Ag2ZrIn (space group P4mm)
functional: r2SCAN
average Bader volume per Ag atom: 19.7 Å^3
average Bader volume per Zr atom: 17.3 Å^3
average Bader volume per In atom: 22.0 Å^3

W2Ir2PtB5 (space group Imm2)
functional: r2SCAN
average volume per atom: 10.8 Å^3/atom

Cs3HgBr5 (space group Pnma)
functional: r2SCAN+rVV10 shifted to the HSE06 gap
direct absorption edge (α = 1 μm⁻¹): 3.70 eV
computed energy difference ΔE (absorption onset minus band gap): 0.08 eV
direct absorption edge (α = 10 μm⁻¹): 4.10 eV
direct absorption coefficient at 589 nm: 0.00 per μm
ideal solar conversion efficiency of a 0.5 micron thick PV cell without phonon-assisted absorption: 0.6 %

Co2P2O7·2H2O (space group P2_1/c)
functional: r2SCAN+U
44 component of the elastic stiffness tensor in Voigt notation: 47.0 GPa
55 component of the elastic stiffness tensor in Voigt notation: 32.7 GPa
66 component of the elastic stiffness tensor in Voigt notation: 32.1 GPa
15 component of the elastic stiffness tensor in Voigt notation: -11.6 GPa
25 component of the elastic stiffness tensor in Voigt notation: -8.9 GPa
35 component of the elastic stiffness tensor in Voigt notation: -3.2 GPa

Y6Ga2Al (space group P-62m)
functional: r2SCAN
μ_Ga: -0.08 μB
μ_Al: -0.08 μB

BaCrV2O8 (space group P-3m1)
functional: r2SCAN+U
energy offset ΔE to the next same-spin valence band: 0.13 eV

Sc2SbS (space group Pnma)
functional: r2SCAN
N(EF): 0.36 per eV per atom

Ag6InBi (space group Pmm2)
functional: r2SCAN
mean interband ε″ (800–2500 nm): 42